Formula, Symmetry, Method, B0 [GPa]
Zr5Ga, No. 65, DFT-PBEsol, 104
Rb2CaThS4, No. 10, MACE-MPA-0 (machine-learned potential), 35
Sc2NiZn3, R-3m, PET-OMat-S (machine-learned potential), 92
Ag2Cu5, No. 139, DFT-r2SCAN, 137
LaAgGa2Al, No. 119, DFT-HSE06, 81
Cu2ZnIn2Se5, No. 8, MACE-MPA-0+D3(BJ) (machine-learned potential), 61
Cs3TaSe2Po2, No. 42, DFT-r2SCAN, 11
ordered AgI0.25Cl0.75, No. 221, GFN1-xTB (tight binding), 58
Sr3BeN2O, No. 123, MACE-MPA-0 (machine-learned potential), 78
Ru6Zn2Si3Ge, No. 107, MACE-MPA-0 (machine-learned potential), 216
Li2CdSiSeSTe2, No. 8, DFT-PBEsol, 34
Rb2AuCl, P4/mmm, BEEF-vdW, 13